First-principles data

## CaF₂ in Fm3̄m, oxygen atom occupying a fluorine lattice site, -1 charge state, Td symmetry
HSE06 at r2SCAN's lattice results
average O–Ca bond length over 4 bonds to the defect O: 2.210 Å